Cu3AgGe4P4S4 (space group R3m) by r2SCAN -> energy of formation -0.25 eV per atom